Calculated properties

We ran HSE06 ΔSCF on r2SCAN+rVV10 geometries on a C atom (bonded to 3 H and Al; one of 2 alike) of intact adsorbed AlMe2Cl on α-quartz SiO2(0001) with 9.7 geminal silanols per nm² (coverage 0.70 per nm²) (remark: its lab check passed, but had no case like this) and found that its carbon 1s ionisation energy referred to the adsorbate-free surface's vacuum level after calibration against a single measured line is 288.56 eV.